At the r²SCAN level, Nb2Ru5ZnB2 [P4/mbm, No. 127] shows a ⟨V_Bader⟩(Nb) of 12.7 Å^3, a ⟨V_Bader⟩(Ru) of 15.4 Å^3, a ⟨V_Bader⟩(Zn) of 11.0 Å^3 and a ⟨V_Bader⟩(B) of 7.1 Å^3. According to r2SCAN+U, Sm2CoPdO6 [P21/c] has a ⟨V_Bader⟩(Sm) of 14.6 Å^3, a ⟨V_Bader⟩(Co) of 8.4 Å^3, a ⟨V_Bader⟩(Pd) of 10.8 Å^3 and a ⟨V_Bader⟩(O) of 11.7 Å^3.